Computed values

We ran GGA-PBEsol on Co interstitial migration in monoclinic zirconium oxide [P2₁/c, #14] (path: the lowest for long-range travel along one line, charge +2) (remark: a change of spin could lower the barrier; a rival form or path lies close; the supercell may bias an open shell's anisotropy; not checked against measurements) and found that its biaxial strain sensitivity of the activation energy for migration, (001) plane, tension positive is -97 meV/% and its slope of the hopping barrier versus tensile strain for uniaxial loading along [100] is 23 meV/%.